crystal & case & theory & remark & result \\
\hline
SiF₃-Si(GeH₃)₃ as a SiGe cluster model, Si-Si bond oxidized by HO₂⁻(aq) & explicit solvation by 3 extra waters, 1 molar etchant, oxidation in more than one elementary step & r2SCAN-D4/SMD//B3LYP-D4 & this method missed its lab check & free energy of the pre-reaction complex with respect to the isolated reactants at 25 °C 18.9 kJ/mol; free energy of the adduct intermediate relative to the isolated reactants at 25 °C -57.3 kJ/mol; free energy of the second transition state (Si–O bond forming, Si–Si and O–O bonds breaking, hydrogen transfer) with respect to the isolated reactants at 25 °C -60.9 kJ/mol; relative Gibbs energy of the post-reaction complex (25 °C, separated reactants as zero) -563.4 kJ/mol \\
the aqueous cleavage of the Si-O bond of Si(OH)F2-OSiH3 (a cluster model of SiO2) by water & no further explicit waters, etchant at 1 mol/L, associative path & PBE0-D3(BJ)/SMD//B3LYP-D4 & this method missed its lab check & free energy of the pre-reaction complex with respect to the isolated reactants at 25 °C -1.5 kJ/mol; ΔG‡(TS1) vs. separated reactants (Si–O formation, 25 °C) 34.6 kJ/mol; free energy of the adduct intermediate relative to the isolated reactants at 25 °C 32.9 kJ/mol; free-energy change from the separated reactants to the second transition state (Si–O bond scission accompanied by hydrogen transfer) at 25 °C 116.5 kJ/mol; relative Gibbs energy of the post-reaction complex (25 °C, separated reactants as zero) 18.7 kJ/mol \\
oxidation of the Ge–Si bond in GeH₃-SiH₃ (a cluster model of SiGe) by aqueous H₂O₂ in the presence of HCl & extra explicit H2O: 3, etchant: 1 M and preassociated, oxidation: single-step & r2SCAN-D4/SMD//B3LYP-D4 & this method missed its lab check & free energy of the pre-reaction complex with respect to the isolated reactants at 25 °C 31.9 kJ/mol; ΔG‡ (separated-reactant reference), Ge-O and Si-O formation with Ge-Si and O-O rupture and 2 H transfers, 25 °C 107.9 kJ/mol; relative Gibbs energy of the post-reaction complex (25 °C, separated reactants as zero) -399.7 kJ/mol \\
SiH₃-GeH₃ + HF₂⁻ + NH₄⁺ reaction (aqueous, Si-Ge cleavage, SiGe cluster model) & 3 additional explicit water molecules, 1 M preassociated etchant, associative pathway & ωB97M-V/SMD//B3LYP-D4 & this method missed its lab check & free energy of the pre-reaction complex with respect to the isolated reactants at 25 °C 28.3 kJ/mol; ΔG(separated reactants → TS1) for Si-F formation with 2 H transfers at 25 °C 73.2 kJ/mol; ΔG for forming the first intermediate, an adduct, from the separate reactants at 25 °C 61.0 kJ/mol; Gibbs free energy change at 25 °C from the separated reactants to the second intermediate, with the bond broken and a new group bonded to the central atom 72.8 kJ/mol; Gibbs free energy of TS3 (H transfer) relative to the separated reactants at 25 °C 77.3 kJ/mol; relative Gibbs energy of the post-reaction complex (25 °C, separated reactants as zero) -62.3 kJ/mol \\
the aqueous oxidation of the Ge-H bond of Ge(SiH3)3-H (a cluster model of SiGe) by H2O2 with HCl & 3 further explicit waters, etchant at 1 mol/L, its parts already together, one-step oxidation & r2SCAN-D4/SMD//B3LYP-D4 & this method missed its lab check & free energy of the pre-reaction complex with respect to the isolated reactants at 25 °C 31.7 kJ/mol; Gibbs free energy of activation from the separated reactants, Ge–O and H–O forming, Ge–H and O–O breaking, H transferred, T = 25 °C 75.3 kJ/mol; relative Gibbs energy of the post-reaction complex (25 °C, separated reactants as zero) -349.0 kJ/mol \\
aqueous H₂SO₅ oxidation of Si–H in Si(OSiH₃)₂(SiH₃)-H, a native-oxide-on-silicon cluster model & stepwise oxidation mechanism, with 3 additional explicit waters, etchant as a preformed complex at 1 M & ωB97M-V/C-PCM//B3LYP-D4 & this method missed its lab check & free energy of the pre-reaction complex with respect to the isolated reactants at 25 °C 36.0 kJ/mol; ΔG(separated reactants → TS1) for Si-O formation with 3 H transfers at 25 °C 83.9 kJ/mol; ΔG(TS2) relative to separated reactants at 25 °C, H–O forms, Si–H breaks, O–O breaks and 3 H transfers 129.6 kJ/mol; relative Gibbs energy of the post-reaction complex (25 °C, separated reactants as zero) -435.2 kJ/mol \\
aqueous F⁻ etching step breaking the Si-O bond of Si(C₂H₅)(CH₃)₂-OSiH₃ (silylated oxide or low-k film cluster model) & microsolvated by 3 extra waters, 1 mol/L etchant, associative route & LC-ωPBE-D3(BJ)/SMD//B3LYP-D4 & this method missed its lab check & free energy of the pre-reaction complex with respect to the isolated reactants at 25 °C 40.4 kJ/mol; ΔG‡(TS1) vs. separated reactants (Si–F formation, 25 °C) 99.8 kJ/mol; free energy of the adduct intermediate relative to the isolated reactants at 25 °C 89.5 kJ/mol; ΔG_TS2 relative to the free reactants (Si-O breaking, T = 25 °C) 95.2 kJ/mol; relative Gibbs energy of the post-reaction complex (25 °C, separated reactants as zero) 62.7 kJ/mol \\
reaction of OH⁻(aq) with the low-k SiOCH model cluster Si(OH)₃-CH₃ that cleaves the Si–C bond & microsolvated by 2 extra waters, 1 mol/L etchant, associative route & LC-ωPBE-D3(BJ)/SMD//B3LYP-D4 & this method missed its lab check & free energy of the pre-reaction complex with respect to the isolated reactants at 25 °C -3.6 kJ/mol; ΔG‡(TS1) vs. separated reactants (Si–O formation, 25 °C) 45.1 kJ/mol; free energy of the adduct intermediate relative to the isolated reactants at 25 °C 32.3 kJ/mol; Gibbs energy at 25 °C of the second transition state, where the Si–C bond is cleaved and hydrogen is transferred, referenced to infinitely separated reactants 130.2 kJ/mol; relative Gibbs energy of the post-reaction complex (25 °C, separated reactants as zero) -91.5 kJ/mol \\
the aqueous cleavage of the Si-O bond of Si(C(CH3)3)(OH)2-OSiH3 (a cluster model of a low-k film or a silane's monolayer) by HF & 3 further explicit waters, etchant at 1 mol/L, associative path & ωB97M-V/SMD//B3LYP-D4 & this method missed its lab check & free energy of the pre-reaction complex with respect to the isolated reactants at 25 °C 20.3 kJ/mol; Gibbs free energy of the first transition state (Si-F bond formation and H transfer) relative to the separated reactants at 25 °C 76.0 kJ/mol; ΔG for forming the first intermediate, an adduct, from the separate reactants at 25 °C 69.8 kJ/mol; second-intermediate free energy referenced to the free reactants (adduct, 25 °C) 56.8 kJ/mol; relative Gibbs energy of the post-reaction complex (25 °C, separated reactants as zero) 7.8 kJ/mol \\
the aqueous cleavage of the Ti-O bond of Ti(OH)3-OTi(OH)3 (a cluster model of TiO2) by two HF & 3 further explicit waters, etchant at 1 mol/L, its parts already together, a path on which the metal first binds the new group & r2SCAN-D4/SMD//B3LYP-D4 & this method missed its lab check; includes the metal's uptake of water; the metal may hold too few waters; forms with a further bridge, which can be much lower, were left out & free energy of the pre-reaction complex with respect to the isolated reactants at 25 °C -20.7 kJ/mol; ΔG‡(TS1) vs. separated reactants (Ti–F formation, 25 °C) -9.5 kJ/mol; free energy of intermediate 1 (bond not yet cleaved, new ligand other than water bound to the metal) at 25 °C with respect to the separated reactants -45.9 kJ/mol; Gibbs free energy of TS2 (Ti–F bond formation) relative to the separated reactants at 25 °C -31.2 kJ/mol; relative Gibbs energy ΔG of INT2 (bond uncleaved, incoming non-water group bound to the metal, 25 °C, separated reactants as zero) -86.7 kJ/mol; Gibbs free energy change from the isolated reactants to transition state 3 (titanium–oxygen bond scission) at 25 °C -32.6 kJ/mol \\
the aqueous cleavage of the Si-N bond of SiF3-NHSi(NH2)3 (a cluster model of silicon nitride) by HF with H3O⁺ & 3 further explicit waters, etchant at 1 mol/L, its parts already together, associative path & r2SCAN-D4/SMD//B3LYP-D4 & this method missed its lab check & free energy of the pre-reaction complex with respect to the isolated reactants at 25 °C -28.9 kJ/mol; ΔG(separated reactants → TS1) for Si-F formation with 2 H transfers at 25 °C -23.8 kJ/mol; ΔG for forming the first intermediate, an adduct, from the separate reactants at 25 °C -77.8 kJ/mol; G(TS2) − G(separated reactants) for H transfer at 25 °C -45.5 kJ/mol; second-intermediate free energy referenced to the free reactants (adduct, 25 °C) -59.2 kJ/mol; free energy of the Si–O bond-forming transition state TS3 relative to the isolated reactants at 25 °C -48.5 kJ/mol \\
the aqueous cleavage of the Si-H bond of SiH2(GeH3)-H (a cluster model of SiGe) by NH2O⁻ & 3 further explicit waters, etchant at 1 mol/L, associative path & ωB97M-V/C-PCM//B3LYP-D4 & this method missed its lab check & free energy of the pre-reaction complex with respect to the isolated reactants at 25 °C 37.2 kJ/mol; free energy of the adduct intermediate relative to the isolated reactants at 25 °C -6.6 kJ/mol; ΔG_TS2 (Si-H breaking + H transfer, T = 25 °C, relative to the free reactants) 64.7 kJ/mol; relative Gibbs energy of the post-reaction complex (25 °C, separated reactants as zero) -62.5 kJ/mol \\
the aqueous cleavage of the Si-N bond of Si(OSi(OH)3)(OH)2-NHSiH3 (a cluster model of nitride with silica on it) by water (helped by NH3) & 3 further explicit waters, etchant at 1 mol/L, associative path & ωB97M-V/SMD//B3LYP-D4 & this method missed its lab check & free energy of the pre-reaction complex with respect to the isolated reactants at 25 °C 12.4 kJ/mol; Gibbs free energy of the first transition state (Si-O bond formation and H transfer) relative to the separated reactants at 25 °C 51.8 kJ/mol; ΔG for forming the first intermediate, an adduct, from the separate reactants at 25 °C 33.5 kJ/mol; G(TS2) − G(separated reactants) for H transfer at 25 °C 59.2 kJ/mol; second-intermediate free energy referenced to the free reactants (adduct, 25 °C) 20.4 kJ/mol; relative Gibbs energy of the post-reaction complex (25 °C, separated reactants as zero) -15.5 kJ/mol \\
aqueous cleavage of the Si-Si bond of Si(OH)3-SiH2PH2 (a cluster model of phosphorus-doped silicon) by water & associative mechanism, in pure water, 3 extra water molecules treated explicitly & r2SCAN-D4/SMD//B3LYP-D4 & this method missed its lab check & free energy of the pre-reaction complex with respect to the isolated reactants at 25 °C 7.5 kJ/mol; ΔG for forming the first intermediate, an adduct, from the separate reactants at 25 °C 54.1 kJ/mol; Gibbs free energy of TS2 (Si–Si cleavage and H transfer) relative to the separated reactants at 25 °C 87.4 kJ/mol; Gibbs free energy change at 25 °C from the separated reactants to the second intermediate, with the bond broken and a new group bonded to the central atom 58.5 kJ/mol; relative Gibbs energy of the post-reaction complex (25 °C, separated reactants as zero) -92.8 kJ/mol \\
Ge-Ge bond cleavage in Ge(GeH₃)(OH)₂-GeH₃ (a cluster model of germanium) by OH⁻ in aqueous solution & without additional explicit water molecules, etchant 1 mol L⁻¹, associative route & ωB97M-V/C-PCM//B3LYP-D4 & this method missed its lab check; with so few waters the separated reactants lie too high, so the etchant seems too reactive & free energy of the pre-reaction complex with respect to the isolated reactants at 25 °C -47.1 kJ/mol; Gibbs free energy of the first transition state (Ge-O bond formation and H transfer) relative to the separated reactants at 25 °C -19.0 kJ/mol; ΔG for forming the first intermediate, an adduct, from the separate reactants at 25 °C -48.5 kJ/mol; ΔG_TS2 (Ge-Ge breaking, T = 25 °C, relative to the free reactants) -40.8 kJ/mol; Gibbs free energy change at 25 °C from the separated reactants to the second intermediate, with the bond broken and a new group bonded to the central atom -48.5 kJ/mol; Gibbs free energy of TS3 (H transfer) relative to the separated reactants at 25 °C -8.4 kJ/mol \\
aqueous Si-O scission with F⁻ as the etching species (Si(OH)₂F-OSiH₃ cluster for SiO₂) & without additional explicit water molecules, etchant 1 mol L⁻¹, associative route & ωB97M-V/SMD//B3LYP-D4 & this method missed its lab check; with so few waters the separated reactants lie too high, so the etchant seems too reactive & free energy of the pre-reaction complex with respect to the isolated reactants at 25 °C -49.4 kJ/mol; ΔG‡(TS1) vs. separated reactants (Si–F formation, 25 °C) -31.9 kJ/mol; free energy of the adduct intermediate relative to the isolated reactants at 25 °C -80.5 kJ/mol; ΔG_TS2 relative to the free reactants (Si-O breaking, T = 25 °C) -10.1 kJ/mol; relative Gibbs energy of the post-reaction complex (25 °C, separated reactants as zero) -42.7 kJ/mol \\
Si–Si bond cleavage by water in the Si cluster model SiH(SiH₃)₂-SiH₃ in the aqueous phase & 1 extra explicit H2O, pure water, direct path, no adduct & DLPNO-CCSD(T)/CBS//B3LYP-D4 plus ωB97M-V/SMD solvation & this method missed its lab check & free energy of the pre-reaction complex with respect to the isolated reactants at 25 °C 21.1 kJ/mol; relative Gibbs energy of the post-reaction complex (25 °C, separated reactants as zero) -22.2 kJ/mol \\
the aqueous cleavage of the Si-Cl bond of Si(SiH3)3-Cl (a cluster model of silicon after a halogen's etch) by OH⁻ & 4 further explicit waters, etchant at 1 mol/L, associative path & PBE0-D3(BJ)/SMD//B3LYP-D4 & this method missed its lab check & free energy of the pre-reaction complex with respect to the isolated reactants at 25 °C 32.6 kJ/mol; free energy of the adduct intermediate relative to the isolated reactants at 25 °C 13.7 kJ/mol; relative Gibbs energy of the post-reaction complex (25 °C, separated reactants as zero) -74.4 kJ/mol \\
Ti–O bond cleavage in Ti(OH)₃-OTi(OH)₃ (a cluster model of TiO₂) by HF in aqueous solution & 3 extra explicit H2O, [etchant] = 1 M, incoming ligand coordinates to the metal first & PBE0-D3(BJ)/SMD//B3LYP-D4 & this method missed its lab check; includes the metal's uptake of water; the metal may hold too few waters; forms with a further bridge, which can be much lower, were left out & free energy of the pre-reaction complex with respect to the isolated reactants at 25 °C 1.1 kJ/mol; Gibbs free energy of the first transition state (Ti-F bond formation and H transfer) relative to the separated reactants at 25 °C 16.6 kJ/mol; ΔG of the intermediate vs. separated reactants (bond intact, new ligand other than H2O on the metal, 25 °C) -26.0 kJ/mol; ΔG_TS2 relative to the free reactants (Ti-O breaking, T = 25 °C) 27.2 kJ/mol; relative Gibbs energy of the post-reaction complex (25 °C, separated reactants as zero) 14.6 kJ/mol \\
acid hydrolysis of the Sc–O bond in the Sc₂O₃ cluster model Sc(OH)₂(H₂O)-OSc(OH)₂(H₂O) by aqueous H₃O⁺ & extra explicit H2O: 3, etchant: 1 mol/L, reaction type: hydrolysis & ωB97M-V/C-PCM//B3LYP-D4 & this method missed its lab check; includes the metal's uptake of water; the metal may hold too few waters; forms with a further bridge, which can be much lower, were left out & free energy of the pre-reaction complex with respect to the isolated reactants at 25 °C -160.4 kJ/mol; Gibbs free energy of activation for Sc–O bond cleavage at 25 °C relative to the separated reactants -111.5 kJ/mol; relative Gibbs energy of the post-reaction complex (25 °C, separated reactants as zero) -127.0 kJ/mol \\
wet-etch scission of the Si-Si bond of the Si-rich SiN_x model cluster SiH₂(NH₂)-SiH₃ by HF₂⁻ & microsolvated by 3 extra waters, 1 mol/L etchant, associative route & LC-ωPBE-D3(BJ)/SMD//B3LYP-D4 & this method missed its lab check & free energy of the pre-reaction complex with respect to the isolated reactants at 25 °C 29.5 kJ/mol; ΔG‡(TS1) vs. separated reactants (Si–F formation, 25 °C) 41.5 kJ/mol; ΔG for forming the first intermediate, an adduct, from the separate reactants at 25 °C -18.9 kJ/mol; Gibbs free energy of TS2 (Si–F bond formation) relative to the separated reactants at 25 °C 13.9 kJ/mol; second-intermediate free energy referenced to the free reactants (adduct, 25 °C) -7.3 kJ/mol; ΔG(TS3) vs. separated reactants, Si–Si bond breaking, T = 25 °C 29.9 kJ/mol \\
the aqueous cleavage of the Si-C bond of Si(OH)2F-CH2SiH3 (a cluster model of SiC or SiCO) by H3PO4 & 3 further explicit waters, etchant at 1 mol/L, associative path & PBE0-D3(BJ)/SMD//B3LYP-D4 & this method missed its lab check & free energy of the pre-reaction complex with respect to the isolated reactants at 25 °C 16.8 kJ/mol; ΔG‡(TS1) vs. separated reactants (Si–O formation, 25 °C) 43.9 kJ/mol; free energy of the adduct intermediate relative to the isolated reactants at 25 °C 40.6 kJ/mol; Gibbs energy at 25 °C of the second activated complex (Si–C bond scission and 2 hydrogen transfers) taking the separated reactants as zero 150.3 kJ/mol; relative Gibbs energy of the post-reaction complex (25 °C, separated reactants as zero) -50.7 kJ/mol \\
Ga–O bond cleavage in Ga(OH)F(H₂O)-OGa(OH)₂(H₂O) (a cluster model of Ga₂O₃) by H₃PO₄ in aqueous solution & 3 extra explicit H2O, [etchant] = 1 M, incoming ligand coordinates to the metal first & LC-ωPBE-D3(BJ)/SMD//B3LYP-D4 & this method missed its lab check; includes the metal's uptake of water; the metal may hold too few waters; forms with a further bridge, which can be much lower, were left out & free energy of the pre-reaction complex with respect to the isolated reactants at 25 °C -47.0 kJ/mol; ΔG‡(TS1) vs. separated reactants (Ga–O formation, 25 °C) -12.1 kJ/mol; ΔG of the intermediate vs. separated reactants (bond intact, new ligand other than H2O on the metal, 25 °C) -61.5 kJ/mol; ΔG_TS2 relative to the free reactants (Ga-O breaking, T = 25 °C) -8.1 kJ/mol; relative Gibbs energy of the post-reaction complex (25 °C, separated reactants as zero) -51.4 kJ/mol \\
aqueous cleavage of the Si-O bond of Si(OH)2-O in the ring Si(OH)2O(SiH2O) (a cluster model of strained SiO2) by HF2⁻ with NH4⁺ & 3 additional explicit water molecules, 1 M preassociated etchant, associative pathway & ωB97M-V/SMD//B3LYP-D4 & this method missed its lab check & free energy of the pre-reaction complex with respect to the isolated reactants at 25 °C 13.8 kJ/mol; Gibbs free energy of the first transition state (Si-F bond formation and H transfer) relative to the separated reactants at 25 °C 23.0 kJ/mol; free energy of the adduct intermediate relative to the isolated reactants at 25 °C -22.5 kJ/mol; free-energy change from the separated reactants to the second transition state (Si–O bond scission accompanied by hydrogen transfer) at 25 °C -18.6 kJ/mol; relative Gibbs energy of the post-reaction complex (25 °C, separated reactants as zero) -96.4 kJ/mol \\